At the PBEsol on rescaled r2SCAN geometries (VASP) level, one N atom replacing one C atom at the (5,3)-type triple Shockley SF on (0001) in carborundum (space group P63mc) (4H polytype, Zhdanov symbol read towards the Si-terminated face, charge state q = +1) (remark: not checked against measurements; uncertain by about 0.01 eV from the potential step across the fault) shows a segregation energy (on the site nearest the fault plane, negative if bound, from the bulk's hexagonal site, from the side of the polar fault on which the guest's energy is lower) of 0.236 eV and a segregation energy (on the lowest site near the fault, negative if bound, from the bulk's hexagonal site, from the side of the polar fault on which the guest's energy is lower) of 0.087 eV.
At the PBEsol on r2SCAN geometries level, substitutional Te on the Nb site at the maximum of the generalized stacking fault energy (GSFE) curve for 1/2[1-11] slip on the (110) plane in columbium (space group Im-3m) (remark: not checked against measurements) shows a ΔE_seg (site adjacent to the fault plane, nearest position, negative = segregation favored) of -0.198 eV.
At the PBEsol on r2SCAN geometries level, substitutional Fe on the In site at the (111) intrinsic stacking fault in indium monoantimonide (space group F-43m) (in the q = 0 charge state) (remark: not checked against measurements) shows a ΔE_seg (site adjacent to the fault plane, nearest position, negative = segregation favored) of -0.021 eV.
According to HSE06 on r2SCAN geometries, Zr on Ga's site at the inversion domain boundary of the type IDB* on (10-10) in GaN (space group P63mc) (charge +1) (remark: not checked against measurements) has a ΔE_seg (site adjacent to the fault plane, nearest position, negative = segregation favored) of -0.065 eV and a ΔE_seg (most favorable site near the fault, negative = segregation favored) of -0.074 eV.
According to HSE06 on r2SCAN geometries (VASP), substitutional Ga on the Al site at the (111) intrinsic stacking fault in aluminum monophosphide (space group F-43m) (in the q = 0 charge state) (remark: not checked against measurements) has a ΔE_seg (site adjacent to the fault plane, nearest position, negative = segregation favored) of 0.008 eV and a ΔE_seg (most favorable site near the fault, negative = segregation favored) of 0.001 eV.
At the PBEsol on r2SCAN geometries level, Rh on W's site at the coherent twin boundary on (112) in W (space group Im-3m) (remark: not checked against measurements) shows a ΔE_seg (site adjacent to the fault plane, nearest position, negative = segregation favored) of -0.550 eV and a ΔE_seg (most favorable site near the fault, negative = segregation favored) of -0.721 eV.
According to RPBE on r2SCAN geometries, vanadium on a nickel site at an antiphase domain boundary lying on (112) in nickel monoaluminide (space group Pm-3m) (one half-crystal displaced by 1/2[11-1] relative to the other) (remark: not checked against measurements) has a ΔE_seg (site adjacent to the fault plane, nearest position, negative = segregation favored) of -0.530 eV.
At the r²SCAN level, interstitial He at the (110) antiphase boundary in aluminium arsenide (space group F-43m) (after in-plane rigid-body translation from the ideal configuration, in the 0 charge state) (remark: not checked against measurements) shows a segregation energy for the most stable site in the planar fault, with negative values meaning binding of -0.030 eV.
According to PBEsol on r2SCAN geometries, zinc on an indium site at an I1-type (0001) stacking fault in indium mononitride (space group P63mc) (in the q = -1 charge state) (remark: not checked against measurements) has a dopant segregation energy at the site closest to the fault plane, taken from the side of the polar fault with the lower dopant energy, negative values meaning segregation is favored of 0.085 eV and a dopant segregation energy at the most favorable site near the fault, taken from the side of the polar fault with the lower dopant energy, negative values meaning segregation is favored of 0.004 eV.
At the HSE06 on r2SCAN geometries level, substitutional Sn on the B site at the (111) intrinsic stacking fault in boron nitride (space group F-43m) (in the q = +1 charge state) (remark: not checked against measurements) shows a dopant segregation energy at the site closest to the fault plane, taken from the side of the polar fault with the lower dopant energy, negative values meaning segregation is favored of -0.472 eV.
According to PBEsol on r2SCAN geometries, Mn_Ru at the (111) CTB in elemental ruthenium (space group Fm-3m) (remark: not checked against measurements; this method finds another magnetic state) has a ΔE_seg (site adjacent to the fault plane, nearest position, negative = segregation favored) of -0.036 eV and a ΔE_seg (most favorable site near the fault, negative = segregation favored) of -0.037 eV.
At the r²SCAN level, iron on an aluminum site at an I1-type (0001) stacking fault in aluminium nitride (space group P63mc) (in the q = 0 charge state) (remark: not checked against measurements) shows a ΔE_seg (site adjacent to the fault plane, nearest position, negative = segregation favored) of -0.043 eV, a ΔE_seg (most favorable site near the fault, negative = segregation favored) of -0.060 eV and a Δγ per 1% of sites (dilute random solution estimate) of -1.3 mJ/m².
At the BEEF-vdW on rescaled rev-vdW-DF2 geometries level, substitutional As on the Si site 3.1 Å below the Ni-terminated δ-Ni2Si(100) surface (axes chosen so that b < a < c) (remark: the same calculation in rev-vdW-DF2 missed its lab check on pure metals; run without spin, though it may be magnetic) shows a seg. energy (ref. like site at depth 3.5 Å, negative favors this site) of -0.04 eV.
At the r2SCAN (VASP) level, aluminum on a gallium site at an antiphase domain boundary lying on (110) in gallium(III) antimonide (space group F-43m) (in the q = 0 charge state) (remark: not checked against measurements) shows a ΔE_seg (site adjacent to the fault plane, nearest position, negative = segregation favored) of 0.143 eV and a ΔE_seg (most favorable site near the fault, negative = segregation favored) of 0.004 eV.
At the PBEsol on rescaled r2SCAN geometries (VASP) level, substitutional Bi on the C site at the (111) intrinsic stacking fault in carbon (space group Fd-3m) (in the q = +1 charge state) (remark: not checked against measurements) shows a ΔE_seg (site adjacent to the fault plane, nearest position, negative = segregation favored) of -0.868 eV.
At the PBEsol on r2SCAN geometries level, B interstitial at the (0001) I2 stacking fault in osmium (space group P63/mmc) (remark: not checked against measurements) shows a segregation energy for the most stable site in the planar fault, with negative values meaning binding of -1.758 eV.
At the r²SCAN level, Al_Pt at the (111) CTB in platinum (space group Fm-3m) (remark: not checked against measurements) shows a ΔE_seg (site adjacent to the fault plane, nearest position, negative = segregation favored) of 0.025 eV and a ΔE_seg (most favorable site near the fault, negative = segregation favored) of -0.020 eV.
At the r²SCAN level, titanium on an aluminum site at an antiphase domain boundary lying on (110) in rhodium aluminide (space group Pm-3m) (1/2[1-11] shift, after a sideways translation away from the ideal geometry) (remark: not checked against measurements) shows a ΔE_seg (site adjacent to the fault plane, nearest position, negative = segregation favored) of -0.376 eV.
According to HSE06 on r2SCAN geometries (VASP), Si_P at the (111) CTB in indium monophosphide (space group F-43m) (ortho-twin, in the -1 charge state) (remark: not checked against measurements; uncertain by about 0.005 eV from the potential step across the fault) has a dopant segregation energy at the site closest to the fault plane, taken from the side of the polar fault with the lower dopant energy, negative values meaning segregation is favored of 0.022 eV and a dopant segregation energy at the most favorable site near the fault, taken from the side of the polar fault with the lower dopant energy, negative values meaning segregation is favored of 0.005 eV.
At the rev-vdW-DF2 level, Mg-substituted Mo(100) (one host atom replaced in the top layer) (remark: this method missed its lab check on pure metals; reference state: run without spin, though it may be magnetic) shows a seg. energy (ref. like site at depth 4.6 Å, negative favors this site) of -2.64 eV.
According to r²SCAN, S_As at the (111) CTB in indium monoarsenide (space group F-43m) (ortho-twin, in the +1 charge state) (remark: not checked against measurements) has a dopant segregation energy at the site closest to the fault plane, taken from the side of the polar fault with the lower dopant energy, negative values meaning segregation is favored of -0.016 eV.
At the r2SCAN+rVV10 on rescaled rev-vdW-DF2 geometries level, Si-terminated NiSi2(111) with one Ni atom 0.7 Å below the surface replaced by Ti (remark: the same calculation in rev-vdW-DF2 missed its lab check on pure metals; reference state: a whole plane shifted sideways, so it may depend on the slab's size) shows a seg. energy (ref. like site at depth 3.8 Å, negative favors this site) of -1.04 eV.
According to HSE06 on r2SCAN geometries, P on Se's site at the intrinsic stacking fault on (111) in ZnSe (space group F-43m) (charge -1) (remark: not checked against measurements) has a dopant segregation energy at the site closest to the fault plane, taken from the side of the polar fault with the lower dopant energy, negative values meaning segregation is favored of 0.024 eV and a dopant segregation energy at the most favorable site near the fault, taken from the side of the polar fault with the lower dopant energy, negative values meaning segregation is favored of 0.003 eV.
According to PBEsol on r2SCAN geometries, Cr on Ta's site at the stacking fault on (0001) in TaSi2 (space group P6222) (with a shift of 1/6[2-1-10]) (remark: not checked against measurements; this method finds another magnetic state) has a ΔE_seg (site adjacent to the fault plane, nearest position, negative = segregation favored) of 0.203 eV and a ΔE_seg (most favorable site near the fault, negative = segregation favored) of -0.027 eV.